DFT results

We ran HSE06 hybrid DFT on neutral V_S (site 5 of 5) in rhombohedral Mg2Pb2SnS5 [R3m] (supercell size: 30 atoms, reference: pure elements) and found that its E_form is 2.6 eV.
We ran MACE-MPA-0 (machine-learned potential) on Au_Pt (site 1 of 4) in tetragonal V2Pt9Ag [P4/mmm] (1/18 substitution) and found that its substitution energy is 0.1 eV.
We ran optPBE-vdW on the tetragonal K2NaScF6 (100) surface [I4/m] (slab thickness = 11.9 Å) (remark: doubtful: it includes the strain energy of another functional's geometry) and found that its γ_surf is 0.7 J/m2.
We ran HSE06 hybrid DFT on the monoclinic Ba2MgO3 (001) surface [C2/c] (slab thickness = 12.5 Å) and found that its electron affinity (EA) is 1.1 eV.